According to r2SCAN with a full core hole, an O atom (neighbours Ga at 1.91 Å (which has 5 O), Ga at 2.02 Å (4 O), In at 2.32 Å (6 O), In at 2.35 Å (6 O); 1.75 Å from the defect) at an O vacancy (charge +2; the missing O was bonded to 3 Ga; nearest metals Ga at 1.6 Å, Ga at 2.3 Å, Ga at 3.0 Å, Ga at 3.2 Å and Ga at 3.3 Å) in amorphous In-Ga-Zn oxide (In:Ga:Zn = 1:4:1) (remark: such values missed their lab check; a learned potential made the glass; includes a lasting rearrangement of the glass) has a shift of the onset of the O K-edge absorption (relative to the same atom without the defect) of -0.32 eV and a shift of the centroid of the O K-edge absorption (relative to the same atom without the defect) of -0.05 eV. According to r2SCAN with a full core hole, an O atom (neighbours Zn at 1.93 Å (which has 4 O), Zn at 2.01 Å (5 O), Zn at 2.10 Å (4 O), In at 2.14 Å (5 O); 2.03 Å from the defect) at an O vacancy (charge +2; the missing O was bonded to 2 In and 2 Zn; nearest metals In at 2.4 Å, In at 2.4 Å, Zn at 2.5 Å, Zn at 2.5 Å and Zn at 2.8 Å) in amorphous In-Zn-O with In:Zn = 1:2 (remark: such values missed their lab check; a learned potential made the glass; includes a lasting rearrangement of the glass) has a shift of the onset of the O K-edge absorption (relative to the same atom without the defect) of 0.21 eV and a shift of the centroid of the O K-edge absorption (relative to the same atom without the defect) of -0.51 eV. At the LAK with a full core hole on r2SCAN geometries level, an O atom (neighbours Ga at 1.88 Å (which has 4 O), Zn at 2.06 Å (4 O), Zn at 2.09 Å (4 O), In at 2.17 Å (5 O); 2.38 Å from the defect) at an O vacancy (charge +2; the missing O was bonded to 1 Ga and 3 Zn; nearest metals Zn at 2.2 Å, Ga at 2.3 Å, Zn at 2.5 Å, Zn at 2.6 Å and Ga at 3.1 Å) in amorphous In-Ga-Zn-O (In:Ga:Zn = 1:3:6) (remark: such values missed their lab check; a learned potential made the glass; includes a lasting rearrangement of the glass) shows a shift of the onset of the O K-edge absorption (relative to the same atom without the defect) of 0.16 eV and a shift of the centroid of the O K-edge absorption (relative to the same atom without the defect) of -0.33 eV. According to r2SCAN with half a core hole, an O atom (of a hydroxyl; neighbours Zn at 2.01 Å (which has 4 O), Zn at 2.10 Å (4 O), In at 2.15 Å (5 O); H at 0.997 Å; 1.0 Å from the defect) at interstitial H (charge +1; as a hydroxyl; nearest metals Zn at 2.4 Å, Zn at 2.4 Å, Zn at 2.5 Å, Zn at 2.6 Å and Zn at 2.7 Å) in amorphous In-Zn oxide (In:Zn = 1:5) (remark: such values missed their lab check; a learned potential made the glass; includes a lasting rearrangement of the glass) has a shift of the onset of the O K-edge absorption (relative to the same atom without the defect) of 2.13 eV and a shift of the centroid of the O K-edge absorption (relative to the same atom without the defect) of 1.78 eV. According to LAK with a full core hole on r2SCAN geometries, an O atom (of a hydroxyl; neighbours Ga at 1.88 Å (which has 4 O), Ga at 1.91 Å (5 O); H at 0.984 Å; 0.98 Å from the defect) at interstitial H (charge +1; as a hydroxyl; nearest metals Ga at 2.6 Å, Ga at 2.6 Å, Ga at 2.7 Å, Ga at 3.1 Å and In at 3.3 Å) in amorphous In-Ga-O with In:Ga = 1:2 (remark: such values missed their lab check; a learned potential made the glass; includes a lasting rearrangement of the glass) has a shift of the onset of the O K-edge absorption (relative to the same atom without the defect) of 1.82 eV and a shift of the centroid of the O K-edge absorption (relative to the same atom without the defect) of 1.17 eV. According to LAK with a full core hole on r2SCAN geometries, an O atom (neighbours Ga at 1.86 Å (which has 4 O), In at 2.13 Å (4 O), In at 2.19 Å (5 O); 1.49 Å from the defect) at an O vacancy (charge +2; the missing O was bonded to 2 In and 1 Ga; nearest metals Ga at 1.8 Å, In at 2.4 Å, In at 2.6 Å, Zn at 3.2 Å and In at 3.5 Å) in amorphous In-Ga-Zn-O (In:Ga:Zn = 5:1:6) (remark: such values missed their lab check; a learned potential made the glass) has a shift of the onset of the O K-edge absorption (relative to the same atom without the defect) of 0.32 eV and a shift of the centroid of the O K-edge absorption (relative to the same atom without the defect) of -0.32 eV. According to r2SCAN with a full core hole, an O atom (neighbours Zn at 1.82 Å (which has 3 O), In at 2.10 Å (5 O), In at 2.23 Å (5 O); 3.91 Å from the defect) at an O vacancy (charge 0; the missing O was bonded to 3 In and 1 Ga; nearest metals In at 2.0 Å, Ga at 2.0 Å, In at 2.2 Å, In at 2.5 Å and Zn at 3.5 Å) in low-density amorphous InGaZnO4 (4.75 g/cm³) (remark: such values missed their lab check; a learned potential made the glass) has a shift of the onset of the O K-edge absorption (relative to the same atom without the defect) of -0.45 eV and a shift of the centroid of the O K-edge absorption (relative to the same atom without the defect) of -0.09 eV. According to LAK with a full core hole on r2SCAN geometries, an O atom (of a hydroxyl; neighbours Zn at 2.00 Å (which has 4 O), Zn at 2.11 Å (4 O), Zn at 2.14 Å (4 O); H at 0.972 Å; 0.97 Å from the defect) at interstitial H (charge +1; as a hydroxyl; nearest metals Zn at 2.4 Å, Zn at 2.5 Å, Zn at 2.5 Å, Zn at 2.6 Å and Zn at 2.6 Å) in amorphous Ga-Zn-O with Ga:Zn = 1:5 (remark: such values missed their lab check; a learned potential made the glass) has a shift of the onset of the O K-edge absorption (relative to the same atom without the defect) of 1.40 eV and a shift of the centroid of the O K-edge absorption (relative to the same atom without the defect) of 0.78 eV. At the LAK with a full core hole on r2SCAN geometries level, a hydroxyl's O at interstitial H (charge +1) in amorphous In-Ga-Zn-O (In:Ga:Zn = 3:1:1) (remark: such values missed their lab check; a learned potential made the glass; some sites aren't minima in HSE06; some sites include a lasting rearrangement of the glass) shows a shift of the onset of the O K-edge absorption (relative to the same atom without the defect, mean over 32 sites) of 1.98 eV, a shift of the onset of the O K-edge absorption (relative to the same atom without the defect, lowest of 32 sites) of 1.02 eV, a shift of the onset of the O K-edge absorption (relative to the same atom without the defect, highest of 32 sites) of 2.47 eV, a scatter (1σ) of the shift of the onset of the O K-edge absorption (over 32 sites) of 0.36 eV, a shift of the onset of the O K-edge absorption (relative to the same atom without the defect, mean over the 5 sites where it's bonded to 2 In and 1 Zn) of 2.01 eV and a shift of the onset of the O K-edge absorption (relative to the same atom without the defect, mean over the 13 sites where it's bonded to 3 In) of 2.06 eV. According to LAK with a full core hole on r2SCAN geometries, an O atom (neighbours Ga at 1.85 Å (which has 4 O), Zn at 2.04 Å (4 O), In at 2.11 Å (5 O), Zn at 2.26 Å (4 O); 3.52 Å from the defect) at an O vacancy (charge +2; the missing O was bonded to 1 In, 1 Ga and 1 Zn; nearest metals Ga at 1.8 Å, Zn at 2.1 Å, In at 2.4 Å, Zn at 3.3 Å and In at 3.4 Å) in amorphous In-Ga-Zn oxide (In:Ga:Zn = 5:1:3) (remark: such values missed their lab check; a learned potential made the glass) has a shift of the onset of the O K-edge absorption (relative to the same atom without the defect) of 0.59 eV and a shift of the centroid of the O K-edge absorption (relative to the same atom without the defect) of -0.46 eV. At the LAK with a full core hole on r2SCAN geometries level, a hydroxyl's O at interstitial H (charge +1) in amorphous In-Ga-Zn-O (In:Ga:Zn = 2:2:1) (remark: such values missed their lab check; a learned potential made the glass; some sites include a lasting rearrangement of the glass) shows a shift of the onset of the O K-edge absorption (relative to the same atom without the defect, mean over 33 sites) of 1.91 eV, a shift of the onset of the O K-edge absorption (relative to the same atom without the defect, lowest of 33 sites) of 1.08 eV, a shift of the onset of the O K-edge absorption (relative to the same atom without the defect, highest of 33 sites) of 2.72 eV, a scatter (1σ) of the shift of the onset of the O K-edge absorption (over 33 sites) of 0.45 eV and a shift of the onset of the O K-edge absorption (relative to the same atom without the defect, mean over the 3 sites where it's bonded to 2 Ga) of 1.90 eV. At the r2SCAN with a full core hole level, an O atom (of a hydroxyl; neighbours Ga at 1.85 Å (which has 4 O), Zn at 2.20 Å (4 O), In at 2.22 Å (5 O); H at 1.015 Å; 1.01 Å from the defect) at interstitial H (charge +1; as a hydroxyl; nearest metals Ga at 2.5 Å, In at 2.7 Å, Zn at 2.7 Å, Zn at 2.7 Å and Zn at 2.9 Å) in amorphous In-Ga-Zn-O (In:Ga:Zn = 1:1:2) (remark: such values missed their lab check; a learned potential made the glass) shows a shift of the onset of the O K-edge absorption (relative to the same atom without the defect) of 1.90 eV and a shift of the centroid of the O K-edge absorption (relative to the same atom without the defect) of 1.32 eV.